Simulation summary

- a-Ga2O3, Ga atom (with a share of the trapped electrons; neighbours O at 1.86, 1.94, 1.98 and 2.26 Å; nearest metal Ga at 2.53 Å; 1.81 Å from the defect) at an O vacancy with one H 3.0 Å away (charge -1; as H on metal; the missing O was bonded to 3 Ga; the metals nearest to the vacant site are Ga at 1.5 Å, Ga at 1.8 Å, Ga at 2.3 Å, Ga at 3.2 Å and Ga at 3.5 Å): HSE06 ΔSCF on r2SCAN geometries (remark: not checked against measurements; a learned potential made the glass; metals trap two of the electrons; without the cell's charged background, about 0.2 eV higher per unit of positive charge) Ga 2p core-level shift (CLS) from the mean Ga binding energy in the pristine film -0.32 eV